Computed values

Task: estimate the ωB97M-V//r2SCAN+rVV10 result for the reaction Si-H* + PH2(tBu) → Si-PH(tBu)* + H2 (PH2(tBu) = (tert-butyl)phosphine) on Si$_{0.5}$Ge$_{0.5}$(100)-(2×1) slab with one H adsorbed on each atom of the surface dimers (1.22 nm² surface unit cell) (remark: not checked against measurements; one random arrangement of the alloy; the gaseous product is hardly bound there).
Answer: reaction energy (from the separated reactants to the adsorbed products) -0.10 eV

Task: estimate the r2SCAN+rVV10 result for the reaction O-H* + Ru(EtCp)2 → O-Ru(EtCp)* + EtCpH (Ru(EtCp)2 = bis(ethylcyclopentadienyl)ruthenium) at a full inhibitor layer of 3-hexyne (bound by hexyne + H* → C6H11*; 2.7 per nm²), less one molecule per cell, on amorphous MoO3 with 4.1 OH per nm² (a model of molybdenum's native oxide) (1.46 nm² cell) (remark: not checked against measurements; one patch of a glass that a learned potential made).
Answer: reaction energy (from the separated reactants to the adsorbed products) -0.12 eV

Task: estimate the optB88-vdW//r2SCAN+rVV10 result for the reaction MoOCl4 → MoOCl3* + Cl* on amorphous InGaZnO4 with 6.9 OH per nm² (1.16 nm² cell) (remark: not checked against measurements; one patch of a glass that a learned potential made; other bonds change too; the slab has a lower form).
Answer: reaction energy (from the separated reactants to the adsorbed products) -2.29 eV

Task: estimate the ωB97M-V//r2SCAN+rVV10 result for the reaction O-H* + Mn(iPr-amd)2 → O-Mn(iPr-amd)* + HiPr-amd (Mn(iPr-amd)2 = bis(N,N'-diisopropylacetamidinato)manganese) on amorphous SiO$_{2}$ with 4.1×10¹⁴ OH/cm² (1.45 nm² surface unit cell) (remark: not checked against measurements; one patch of a glass that a learned potential made; the slab has a lower form).
Answer: reaction energy (from the separated reactants to the adsorbed products) -2.35 eV, reaction energy (from the separated reactants to the separated products) -0.45 eV, reaction energy (from the separated reactants to the separated products, with the surface annealed) -0.72 eV and desorption energy of the gaseous product 1.89 eV

Q: What does optB88-vdW//r2SCAN+rVV10 give for the reaction Mo(cht)(CO)3 → C10H7MoO3* + H* (by C-H scission, on the surface's metal atoms; Mo(cht)(CO)3 = tricarbonyl(cycloheptatriene)molybdenum) at a full inhibitor layer of 3-hexyne (bound by hexyne → C6H9* + ½ H2; 2.8 per nm²), less one molecule per cell, on clean (100) surface of TiN (1.78 nm² surface unit cell) (remark: not checked against measurements; other bonds change too)?
A: The reaction energy (from the separated reactants to the adsorbed products) is -0.02 eV.

Q: What does r2SCAN+rVV10 give for the reaction Mo(CO)6 → Mo(CO)5* + CO on amorphous HfO2 with 6.7 F per nm² (1.19 nm² cell) (remark: not checked against measurements; one patch of a glass that a learned potential made; the slab has a lower form)?
A: The reaction energy (from the separated reactants to the adsorbed products) is 0.01 eV, the reaction energy (from the separated reactants to the separated products) is 0.45 eV, the reaction energy (from the separated reactants to the separated products, with the surface annealed) is 0.34 eV and the desorption energy of the gaseous product is 0.44 eV.

Q: What does HSE06-D3(BJ)//r2SCAN+rVV10 give for the reaction MoCl5 → MoCl4* + Cl* at a full inhibitor layer of butanal (bound by butanal + H* → C4H9O*; 3.0 per nm²), less one molecule per cell, on monoclinic ZrO$_{2}$(-111), hydroxylated (4.5 bridging OH per nm²) (1.33 nm² surface unit cell) (remark: not checked against measurements; in the adsorbed product the ligand only bridges to the surface; other bonds change too)?
A: The reaction energy (from the separated reactants to the adsorbed products) is -3.87 eV.

Task: estimate the r2SCAN+rVV10 result for the reaction CCTBA → Co2(CO)5(C6H10)* + CO* (CCTBA = dicobalt hexacarbonyl tert-butylacetylene) on pristine Co(0001) (1.47 nm² surface unit cell) (remark: not checked against measurements).
Answer: reaction energy (from the separated reactants to the adsorbed products) -4.27 eV

Task: estimate the RPBE//r2SCAN+rVV10 result for the reaction Si(NCO)4 → Si(NCO)3* + NCO* on pristine Ru(0001) (1.01 nm² surface unit cell) (remark: not checked against measurements).
Answer: reaction energy (from the separated reactants to the adsorbed products, with the surface annealed) 0.25 eV

Q: What does optB88-vdW//r2SCAN+rVV10 give for the reaction WF5* + H2 → WHF4* + HF on Cu$_{2}$O(100) with a bridging-OH density of 5.6 nm⁻² (copper native-oxide model), holding the O-WF$_{5}$* left when WF$_{6}$ reacts with O-H* and releases HF (1.43 nm² surface unit cell) (remark: not checked against measurements)?
A: The reaction energy (from the separated reactants to the separated products) is 1.70 eV.

Q: What does RPBE//r2SCAN+rVV10 give for the reaction C7H15F3NSi* → CH2* + C6H13F3NSi* at a full inhibitor layer of (dimethylamino)dimethyl(3,3,3-trifluoropropyl)silane (bound by SiMe2(C2H4CF3)(NMe2) → SiC7H15NF3* + ½ H2; 2.0 per nm²) on bare Mo(110) (1.54 nm² cell) (remark: r2SCAN+rVV10 missed its lab check on layers' densities and losses; the products may lie far above their lowest places; the reference surface relaxed to a lower form)?
A: The reaction energy (to the adsorbed products) is 0.23 eV.

Task: estimate the HSE06-D3(BJ)//r2SCAN+rVV10 result for the reaction N-H* + HfCl4 → N-HfCl3* + HCl at a full inhibitor layer of pinacolborane (bound by HBpin + H* → BC6H12O2* + H2; 1.7 per nm²) on NH$_{2}$/NH-terminated amorphous Si$_{3}$N$_{4}$ (4.3 NH$_{2}$/nm², 4.3 NH/nm²) (1.16 nm² surface unit cell) (remark: not checked against measurements; its edge-sharing tetrahedra may be unusually reactive; one patch of a glass that a learned potential made; the slab has a lower form).
Answer: reaction energy (from the separated reactants to the adsorbed products) -0.93 eV